DFT results

silicon-rich a-SiN:H ([H] = 13 at.%, cell composition Si52N56H16), reaction Si-Si + H2 → Si-H + H-Si of one molecule with one Si-Si bond, Si–Si bond of 2.37 Å selected to give a low product energy, with 3 N and 1 Si around the attacked Si and 3 N plus 1 Si on the leaving Si, at angles of 98°, 98° and 117° to the bond / r2SCAN+rVV10 (remark: not checked against measurements; the glass is a bond-switching model) / relative energy ΔE of the reactant complex (free gas + empty glass = 0) -0.07 eV
hydrogenated a-Si containing 10 atomic percent hydrogen (represented by H12Si108), reaction Si-H + H2S → Si-SH + H2 of one molecule with one Si-H bond, d(Si–H) = 1.49 Å, site selected for a low-lying TS, Si attacked (1 H + 3 Si), H leaving (bonded to 1 Si) / r2SCAN+rVV10 (remark: not checked against measurements; a learned potential made the glass; some cells of the glass have a lower form) / relative energy ΔE of the reactant complex (free gas + empty glass = 0) -0.49 eV
non-crystalline Hf2Si2O5N2, reaction Si-O + HBr → Si-Br + H-O of one molecule with one Si-O bond, at one 1.6 Å bond picked for a low transition state and for a low product, with the attacked Si bonded to 3 O and 1 N, and the leaving O to 1 Si and 1 Hf at an angle of 137° to the bond / PBE0-D3(BJ) on r2SCAN+rVV10 geometries (remark: not checked against measurements; a learned potential made the glass; other bonds change too; the search is unsure in glasses with a metal) / relative energy ΔE of the reactant complex (free gas + empty glass = 0) 0.34 eV
BPSG (Si28B6P4O75 model, Si:B:P = 14:3:2), reaction P-O + HBr → P-Br + H-O of one molecule with one P-O bond, for one 1.56 Å bond taken as typical, with O (linking 1 P and 1 Si at 138°) displaced from the attacked P (4-fold coordinated by O) / r2SCAN+rVV10 (remark: not checked against measurements; the glass is a bond-switching model) / relative energy ΔE of the reactant complex (free gas + empty glass = 0) -0.54 eV
amorphous As2Se3, reaction Se-Se + HCl → Se-Cl + H-Se of one molecule with one Se-Se bond, at one 2.35 Å bond picked for a low transition state and for a low product, with the attacked Se bonded to 1 Se and 1 As, and the leaving Se to 1 Se and 1 As at an angle of 92° to the bond / r2SCAN+rVV10 (remark: not checked against measurements; a learned potential made the glass) / relative energy ΔE of the reactant complex (free gas + empty glass = 0) 0.12 eV
non-crystalline InGaZnO4, reaction Zn-O + H2 → Zn-H + H-O of one molecule with one Zn-O bond, one reaction site chosen for a low transition state: 1.97 Å bond, attacked Zn 4-fold coordinated by O, leaving O linked to 2 Zn and 2 In, making angles of 84°, 113° and 166° with the bond / PBE0-D3(BJ) on r2SCAN+rVV10 geometries (remark: not checked against measurements; a learned potential made the glass; the search is unsure in glasses with a metal) / relative energy ΔE of the reactant complex (free gas + empty glass = 0) 0.13 eV
non-crystalline ZnSnO3, reaction Zn-O + NH3 → Zn-NH2 + H-O of one molecule with one Zn-O bond, one representative bond of length 2.09 Å between the attacked Zn (bound to 4 O) and the departing O (bound to 2 Sn and 1 Zn, at 95° and 140° to the bond) / r2SCAN on r2SCAN+rVV10 geometries (remark: not checked against measurements; a learned potential made the glass; other bonds change too; the search is unsure in glasses with a metal) / relative energy ΔE of the reactant complex (free gas + empty glass = 0) 1.63 eV
non-crystalline Si4O5N2, reaction Si-N + HBr → Si-Br + H-N of one molecule with one Si-N bond, one reaction site chosen for its low-lying saddle point, scissile bond 1.75 Å, target Si with a first shell of 2 O and 2 N, leaving N shared by 3 Si at 115° and 129° to the scissile bond / rev-vdW-DF2 on r2SCAN+rVV10 geometries (remark: not checked against measurements; a learned potential made the glass) / relative energy ΔE of the reactant complex (free gas + empty glass = 0) -0.39 eV
non-crystalline GeSe, reaction Ge-Ge + HF → Ge-F + H-Ge of one molecule with one Ge-Ge bond, at one representative 2.55 Å bond, attacked Ge coordinated to 2 Se and 2 Ge, leaving Ge coordinated to 3 Se and 1 Ge at 105°, 115° and 132° to that bond / r2SCAN+rVV10 (remark: not checked against measurements; a learned potential made the glass) / relative energy ΔE of the reactant complex (free gas + empty glass = 0) 0.25 eV